DFT-r2SCAN gives a C_S center (site 1 of 2) in 4H-ZnS (1 in every 16 substituted) (remark: doubtful: the moment doesn't fit the electron count, so bands are partly filled on this k-mesh) a total spin magnetic moment of the cell of 1.722 μB and a largest atomic spin magnetic moment of 0.736 μB.
r²SCAN+rVV10 gives a Mn_Si center in Zn2SiO4-V (No. 74) (1 in every 4 substituted) a total spin magnetic moment of the cell of 3 μB and a largest atomic spin magnetic moment of 2.468 μB.